{"formula": "Mg4CePtAg2", "sg": "R-3m", "case": "-1.5% uniaxial strain along [11-20]", "xc": "PBEsol", "lattice parameter c [Å]": 26.40, "crystallographic density Dx [g/cm3]": 6.602, "mean NN distance [Å]": 2.728, "shortest Pt nearest-neighbour distance [Å]": 2.559, "largest Pt–ligand distance in the first coordination shell [Å]": 2.794, "average transverse strain [%]": 0.606}